{"compound": "Σ = 19 (331) symmetrical tilt boundary about the [1-10] axis in b.c.c. W", "method": "DFT-r2SCAN", "remark": "not checked against measurements", "Griffith work of fracture to the crystal's plain, relaxed surfaces [J/m2]": 4.81, "work of cohesion of the perfect crystal across the grain-boundary planes [J/m2]": 7.63}
{"compound": "*CH2NH → *CHNH + *H on the Si/Ti-terminated Ti5Si3(0001) facet", "method": "r2SCAN+rVV10//rev-vdW-DF2", "remark": "the same calculation in rev-vdW-DF2 missed its lab check; run without spin, with rev-vdW-DF2's change with spin added; the program warned about an electronic state", "energy barrier for the surface reaction from the adsorbed initial state [eV]": 0.52, "transition-state energy referenced to the vapor-phase reactant [eV]": -2.49}